DFT-r2SCAN gives a Zn atom (bonded to 4 O; 3.69 Å from the defect) at an O vacancy (charge 0; the missing O was bonded to 1 Ga and 2 Zn; nearest metals Ga at 1.5 Å, Zn at 1.6 Å, Zn at 2.6 Å, Ga at 2.9 Å and Zn at 3.7 Å) in amorphous In-Ga-Zn oxide (In:Ga:Zn = 1:3:6) (remark: such values missed their lab check; a learned potential made the glass; includes a lasting rearrangement of the glass) a quadrupole coupling C_Q of ⁶⁷Zn of 27.4 MHz and a field-gradient asymmetry η of 0.17.
HSE06 on r2SCAN geometries predicts that an O atom (bonded to 1 In and 2 Ga; 2.73 Å from the defect) at an O vacancy holding two H (charge 0; as two H on metals; the missing O was bonded to 1 In and 2 Ga; nearest metals Ga at 2.1 Å, Ga at 2.4 Å, In at 2.5 Å, Ga at 2.9 Å and Ga at 3.3 Å) in In-Ga-Zn oxide (amorphous, 1:4:1 metal atomic ratio) (remark: such values missed their lab check; a learned potential made the glass) has a quadrupole coupling C_Q of ¹⁷O of 4.88 MHz.
r2SCAN + Boltzmann transport with a constant mean free path predicts that As4MgRh6 (P-6m2) (r2SCAN-optimized geometry) (remark: this method missed its lab check; the bands' parts of the mean Hall coefficient nearly cancel, so unequal scattering could change even its sign) has an ordinary weak-field Hall coefficient at 295 K (negative if electron-like) (field along a) of 0.101 ×10⁻¹⁰ m³/C, an ordinary weak-field Hall coefficient at 295 K (negative if electron-like) (field along c) of 9.09 ×10⁻¹⁰ m³/C and an ordinary weak-field Hall coefficient at 295 K (negative if electron-like) (averaged over directions) of 3.10 ×10⁻¹⁰ m³/C.
DFT-PBEsol predicts that Au migration by the interstitial mechanism in beta-Si3N4 (P63/m) (path: the lowest for long-range travel along one line, charge -1) (remark: not checked against measurements) has a migration barrier of 0.17 eV, a migration volume (positive if pressure raises the barrier) of -0.3 Å³, a slope of the migration barrier with tensile biaxial strain in the (001) plane of -6 meV/% and a slope of the migration barrier with tensile strain under uniaxial stress along [100] of -2 meV/%.
DFT-r2SCAN gives a free-standing (001) nanofilm (thickness 1.02 nm) of AlTi (P4/mmm) (5-atomic-layer film, symmetric Al termination, indexed in the four-atom cell setting) a relaxed interlayer spacing (layers 1 and 2 from the top) of 1.872 Å, a relaxed interlayer spacing (layers 2 and 3 from the top) of 2.052 Å and a relaxed interlayer spacing (layers 3 and 4 from the top) of 2.052 Å.
transition-state theory on ωB97M(2)//PBE0-D3(BJ) with Lindemann falloff gives the gas-phase reaction Nb(CH3)3Cl2 → Nb(CH2)(CH3)Cl2 + CH4 (remark: the same calculation in ωB97M-V missed its lab check on main-group rates) a log10 of the rate constant in s⁻¹ (300 °C, in 100 Pa of N2) of 0.4.
optB86b-vdW gives a bilayer of α-In2Se3-type Ga2Se3 (fourfold side down) on α-In2Se3-type Ga2Se3 (fourfold side up) in AcBbA BcCaB stacking (sites lettered from the bottom, anions in capitals) (remark: not checked against measurements) an electrostatic potential step (vacuum above minus below) of -24.3 mV, an interlayer shear mode of rigid layers of 12.3 cm-1, an interlayer breathing mode of rigid layers of 22.6 cm-1 and a mean electrostatic potential at the upper layer's atoms minus the lower's of -25.3 mV.
rev-vdW-DF2 gives the reaction CH3CH2OH* → CH2CH2OH* + H* on Ru(0001) precovered with 1.3 PhEt per nm² (1.59 nm² cell, PhEt: ethylbenzene) (remark: this method missed its lab check on clean surfaces' barriers; any barrier to entering the layer is left out) an energy of the transition state relative to the gas-phase reactant of 0.13 eV.
r2SCAN+rVV10 predicts that HfO2:Fe (Pca2₁, 6.25% cation-site substitution, 1.56% of O sites vacant for charge balance) (σ = 0, single SQS configuration, Hf30Fe2O63) (remark: not checked against measurements) has a calculated band gap (counting any defect levels) of 1.9 eV.
r2SCAN+rVV10 gives the reaction MoCl5 → MoCl4* + Cl* on Cu2O(100) model of the Cu native oxide, with 5.6 bridging OH sites per nm² (A = 1.43 nm² per cell) (remark: not checked against measurements; the product is barely a minimum) a reaction energy (from the separated reactants to the adsorbed products) of -2.25 eV.
scalar-relativistic ωB97M-V predicts that a free pair of neutral fluorine and copper atoms (CM-frame energies, classical scattering off the repulsive wall of the lowest electronic state found) (remark: not checked against measurements) has a momentum-transfer cross section (at 100 eV) of 2.30 Å², a momentum-transfer cross section (at 300 eV) of 1.32 Å², a momentum-transfer cross section (at 1000 eV) of 0.645 Å² and a momentum-transfer cross section (at 3000 eV) of 0.298 Å².
r2SCAN+rVV10 gives the band of the twist of CH2 bonded to C and N (mixed with the rock of CH3 bonded to C; the lower in wavenumber of 2 such; one mode per cell) at the reacting site after the step O-H* + Hf(NEtMe)4 → O-Hf(NEtMe)3* + HNEtMe on SiO2(101) (α-cristobalite, 4.9 single silanols/nm²) (in-plane cell area of 1.6 nm²) (remark: such values missed their lab check in r2SCAN+rVV10; the product may have lower forms) a harmonic wavenumber of 1290 cm-1.